ScCu3 in Fm-3m, on the lattice of ScZn3 by r²SCAN+SOC → electronic DOS in a window of about ±0.2 eV centered on the Fermi energy 0.628 states/eV per atom, average band velocity magnitude at EF 5.465 10⁵ m/s
SnSiGe2 in R3m, biaxial ε∥ = -3%, (0001) plane by PBEsol → electronic DOS in a window of about ±0.2 eV centered on the Fermi energy 0.106 states/eV per atom, strain energy per atom 20.75 meV per atom, mean biaxial stress (tension positive) -4.507 GPa